DFT results

Formula, Case, Functional, Remark, Result
Si–O bond cleavage in Si(OH)3-OSiH3 (a cluster model of SiO2) by H3PO4 in aqueous solution, "1 further explicit water, etchant at 1 mol/L, associative path", ωB97M-V/SMD//B3LYP-D4, this method missed its lab check, "G(reactant complex) − G(separated reactants) at 25 °C 14.6 kJ/mol; Gibbs free energy of the first transition state (Si-O bond formation) relative to the separated reactants at 25 °C 44.7 kJ/mol; G(first intermediate, adduct) − G(separated reactants) at 25 °C 42.4 kJ/mol; ΔG‡(TS2, H transfer) measured from the separated reactants at 25 °C 76.8 kJ/mol; relative Gibbs energy of the adduct INT2 (25 °C, separated reactants as zero) 56.6 kJ/mol; ΔG(TS3, Si–O cleavage) vs. separated reactants at 25 °C 60.4 kJ/mol"
polar o-HfO2 with 6.25% of the cations replaced by Sr and 3.12% of the O sites left vacant as compensation, "(001) film, -2% biaxial strain, one Hf30Sr2O62 SQS, lowest-barrier unconstrained switching path found, 32 f.u.", r²SCAN+rVV10, -, VTS per cation 32.72 Å^3; calculated energy gap (at the transition state) 4.1 eV
α-cristobalite SiO2(101) with 4.9 single silanols per nm², "reaction O-H* + BCl3 + pyridine → O-BCl2* + pyridine·HCl (first ligand exchange), 1.63 nm² cell", r²SCAN+rVV10, this method missed its lab check on barriers; a higher saddle may lie on the way; the saddle covers only a later part of the step; the saddle covers only part of the step, back-reaction barrier from the surface-bound products 0.05 eV
SiH2Cl2* → SiH2Cl* + Cl* on Si-terminated IrSi(011) (b < a < c) with 5.1 F nm⁻² preadsorbed, 1.57 nm² of surface per periodic cell, RPBE//rev-vdW-DF2, "only an estimate, as no saddle converged; the clean surface's value is doubtful; it binds differently on the clean surface", difference in gas-referenced transition-state energy between the covered and clean surfaces (covered − clean) 1.05 eV